Calculated properties

[r2SCAN+rVV10 on r2SCAN geometries] ZnS (#216), (111) cleavage, complementary Zn- and S-terminated surfaces, initial interplanar distance 2.34 Å at the cleavage plane (remark: not checked against measurements; may be of another magnetic state): σ_max of the rigid traction–separation curve (estimated at the r²SCAN peak position) = 17.9 GPa
[PBEsol on rescaled r2SCAN geometries] AlN (#186), (01-12) cleavage, wurtzite structure, a corrugated cut whose sides interlock by 0.61 Å, with N outermost on both sides (remark: not checked against measurements; this cut was chosen for its relaxed work, and a flat one may break fewer bonds): σ_max of the rigid traction–separation curve (estimated at the r²SCAN peak position) = 57.3 GPa